Computed values

* Yb2Pd2Cd (P4/mbm, tetragonal): r²SCAN bare Drude plasma energy 3.45 eV, lowest bulk plasmon energy 11.25 eV, LSPR quality factor −ε′/ε″ (λ = 633 nm) 0.46, percentage of solar radiation absorbed by an opaque slab 34 %, T_vis of a 10 nm film 33 %, hyperbolic spectral bandwidth Δ(ħω) 0.00 eV
* CrCoH (Pmma, orthorhombic): r²SCAN bare Drude plasma energy 2.70 eV, lowest bulk plasmon energy 16.80 eV, percentage of solar radiation absorbed by an opaque slab 40 %, T_vis of a 10 nm film 12 %, average interband dielectric loss factor ε″ over the 800–2500 nm band 36
* Ba3Sr2Mg2Au4 (P-3m1, trigonal): r2SCAN+rVV10 bare Drude plasma energy 2.67 eV, unscreened plasma energy (minimum over polarisation directions) 2.03 eV, lowest bulk plasmon energy 3.70 eV, width of the transparency window above the plasmon 0.21 eV, LSPR quality factor −ε′/ε″ (λ = 633 nm) 1.1, percentage of solar radiation absorbed by an opaque slab 32 %
* Pd6InSb2 (P-62m, hexagonal): r²SCAN bare Drude plasma energy 3.62 eV, unscreened plasma energy (minimum over polarisation directions) 3.44 eV, lowest bulk plasmon energy 16.44 eV, LSPR quality factor −ε′/ε″ (λ = 633 nm) 0.43, percentage of solar radiation absorbed by an opaque slab 38 %, T_vis of a 10 nm film 27 %
* IrAuZn2 (I4/mmm, tetragonal): r²SCAN bare Drude plasma energy 6.76 eV, unscreened plasma energy (minimum over polarisation directions) 6.00 eV, lowest bulk plasmon energy 16.16 eV, LSPR quality factor −ε′/ε″ (λ = 633 nm) 0.33, percentage of solar radiation absorbed by an opaque slab 37 %, T_vis of a 10 nm film 28 %
* Sc3Rh (Pnma): r²SCAN bare Drude plasma energy 1.83 eV, unscreened plasma energy (minimum over polarisation directions) 1.71 eV, lowest bulk plasmon energy 11.77 eV, LSPR quality factor −ε′/ε″ (λ = 633 nm) 0.07, percentage of solar radiation absorbed by an opaque slab 47 %, T_vis of a 10 nm film 29 %
* Dy7Co4InGe12 (P4/m): r²SCAN bare Drude plasma energy 2.44 eV, unscreened plasma energy (minimum over polarisation directions) 1.64 eV, lowest bulk plasmon energy 16.34 eV, percentage of solar radiation absorbed by an opaque slab 47 %, T_vis of a 10 nm film 21 %, hyperbolic spectral bandwidth Δ(ħω) 0.00 eV
* Ca4AgAl (P4/mmm): r²SCAN bare Drude plasma energy 4.27 eV, unscreened plasma energy (minimum over polarisation directions) 4.19 eV, lowest bulk plasmon energy 10.12 eV, LSPR quality factor −ε′/ε″ (λ = 633 nm) 1.4, percentage of solar radiation absorbed by an opaque slab 30 %, T_vis of a 10 nm film 56 %